Simulation summary

Compound; Space group; System; Theory; Remark; Smallest-magnitude principal value of the ¹⁷O hyperfine tensor [MHz]; Oxygen-17 hyperfine interaction tensor eigenvalue with the middle absolute value [MHz]; ¹⁷O principal hyperfine coupling constant (largest in magnitude) [MHz]; Core-polarization contribution to the ¹⁷O isotropic hyperfine coupling constant [MHz]
monoclinic ZrO2; P21/c; F on O's site next to La on Zr's site, charge +1, spin 1/2, on the O site with 3 Zr at a mean 2.09 Å, about C1 symmetry, nucleus: O with 3 Zr at 2.15 to 2.25 Å and 1 La at 2.40 Å, 4.48 Å from the atom with the most spin; DFT-HSE06; a lower, rearranged state exists; -1.13; -1.16; -7.14; 1.64
monoclinic HfO2; No. 14; Lu-In pair (Lu_Hf–In_Hf), charge -1, spin 1/2, about C1 symmetry, nucleus: O with 2 Hf at 2.01 to 2.13 Å and 1 In at 2.11 Å, 2.85 Å from the atom with the most spin; DFT-HSE06; this charge is never the stable one; -0.68; -0.92; -17.4; 4.43
alpha-Al2O3; R-3c; Zn on Al's site next to Zn on Al's site, charge +1, spin 3/2, about C1 symmetry, nucleus: O with 3 Al at 1.85 to 1.97 Å and 1 Zn at 2.07 Å, 2.69 Å from the atom with the most spin; DFT-HSE06; the ground state is unsure; 2.43; 3.19; -32.4; 10.1